| compound | case | functional | remark | result |
|---|---|---|---|---|
| HfO₂ (polar orthorhombic, No. 29) doped with Al and Ta on 12.5% and 12.5% of the cation sites respectively | fully relaxed, one Hf₂₄Al₄Ta₄O₆₄ SQS, uniform switching through the tetragonal P4_2/nmc structure | r2SCAN+rVV10 | the tetragonal structure is no minimum here, so the path may pass by others | transition-state cell volume normalized per cation site 32.85 Å³; computed electronic band gap (at the transition state) 4.34 eV |
| sublimation Zr2(C8H14NO2)2(OiPr)6(s) → Zr2(C8H14NO2)2(OiPr)6(g) (C8H14NO2 has SMILES COCCN=C(C)C=C(C)[O-]) | molecular crystal, space group P-1, Z = 1 in the primitive cell | PBE0-D4//rev-vdW-DF2 | the same calculation in rev-vdW-DF2 missed its lab check on differences between like compounds | sublimation energy excluding zero-point and thermal contributions 154.8 kJ mol⁻¹; heat of sublimation at 298 K (approximated as static energy − 2RT) 149.8 kJ mol⁻¹; D4 London dispersion contribution to the sublimation energy (no vibrations) 197.5 kJ mol⁻¹ |
| bilayer α-In₂Se₃ with oppositely polarized layers (tetrahedral sides outward) in AbBcA BaCcB registry | under a normal load of 8 GPa, stacking sequence read from the bottom, uppercase = anion | rev-vdW-DF2 with spin-orbit coupling | not checked against measurements; rough, as the gap is nearly or fully closed; a layer's own planes slip at some shifts, so it may keep its form only by symmetry; the stacking is a saddle in r2SCAN+rVV10 once the layers' own planes may shear; a negative gap means that bands overlap | computed electronic band gap -0.03 eV |
| a free-standing (001) film of 5 cation layers cut from β (C2/m) Ga2O3 | indexed on a 12.2 × 3.0 × 5.8 Å cell, bare | r2SCAN+rVV10 | not checked against measurements | surface energy (mean of both faces) 1.80 J/m^2; energy relative to the bulk β (C2/m) phase 418.9 meV per cation; vacuum-level difference ΔE_vac between the two sides (absolute value) 0.15 eV |
| gaseous CuCl(py) | name: chloro(pyridine)copper | ωB97M-V without VV10//ωB97X-D3(BJ) | not checked against measurements | average static electronic dipole polarizability 15.4 Å³ |
| O at the coincidence interface of Cu(111) with C-terminated 3C-SiC(-1-1-1) | most stable site, one solute atom per 0.72 nm², matched at 13:9 surface cells, rotated by 13.9°, SiC strained by -1.4% and -1.4% | r²SCAN | an idealized interface, with no sites tried inside the SiC | distance from the O solute to the nearest C atom 1.45 Å; distance from the O solute to the nearest Cu atom 1.97 Å; Q_Bader(O solute) -1.06 e; Hirshfeld magnetic moment of the oxygen solute 0.00 μ_B; Voronoi cell volume of the O solute 11.0 Å³ |
| zinc-blende Si₀.₅Ge₀.₅ | S at the Si position, chemically ordered alloy, defect charge +2, point group T_d | r²SCAN | - | S–Ge separation averaged over 4 neighbours of the defect's sulfur atom (64-site supercell, single-k-point sampling) 2.513 Å; total spin magnetic moment 0 μ_B |
| surface step CH₃C(C)C(CH₃)O* + O* → CH₃C(C)C(CH₂)O* + OH* on the (0001) face of ruthenium | - | r2SCAN+rVV10//rev-vdW-DF2 | not checked against measurements | Δ_rE for separately adsorbed species 0.46 eV |
| gas-phase dissociation Ca(allyl)2 → Ca(allyl) + allyl | - | ωB97M-V//ωB97X-D3(BJ) | not checked against measurements | BDE at 0 K 2.62 eV |
| a-GaZnO (Ga:Zn = 1:5) | O atom (bonded to 1 Ga and 2 Zn; 2.90 Å from the defect) (the lower in coupling of 2 such) at an O vacancy holding one H (charge -1; as H on metal; the missing O was bonded to 1 Ga and 2 Zn; nearest metals Zn at 1.8 Å, Zn at 2.1 Å, Zn at 2.7 Å, Zn at 2.7 Å and Ga at 2.9 Å) | LAK on r2SCAN geometries | such values missed their lab check; a learned potential made the glass; metals trap two of the electrons, and in HSE06 such forms are almost never as stable as charge +1 | ¹⁷O quadrupolar coupling constant C_Q 3.66 MHz |
| InGaZnO₄ (amorphous, low density, 5.53 g/cm³) | O vacancy (charge +1; the missing O was bonded to 2 In and 1 Ga; nearest metals Ga at 1.3 Å, In at 1.9 Å, In at 2.7 Å, Ga at 3.3 Å and Zn at 3.6 Å) | LAK on r2SCAN geometries | not checked against measurements; a learned potential made the glass; this form is never the stable one in HSE06 | standard deviation σ of the entire In, Ga and H hyperfine pattern in ESR 186.6 mT; overall ESR hyperfine broadening from In, Ga and H nuclei (standard deviation σ, single dominant nucleus excluded) 37.5 mT; normalized participation ratio of the spin density (~170-atom cell) 0.055 |
| gas-phase ion-pair formation e⁻ + ZnEt(OMe) → Zn(OMe)⁻ + C2H5⁺ + e⁻ | - | r2SCAN-D4//ωB97X-D3(BJ) | not checked against measurements | thermodynamic threshold energy at 0 K 9.40 eV |